Calculated properties

Crystal	Case	Theory	Remark	Effective correlation energy U (charge 0) [eV]
interstitially incorporated O close to where the SiO2 film meets the 4H-SiC(1-100) substrate	distance to interface 2 = 0.1 Å, in a-SiO2, CN(Si) = 3 at q = +2, CN(Si) = 2 at q = -2	HISS	one site in one model; includes a wider rearrangement of the stack; its rebonding leaves an atom further out short of a bond; the defect moves or rebonds away from this site; the same calculation in HSE06 missed its lab check	2.29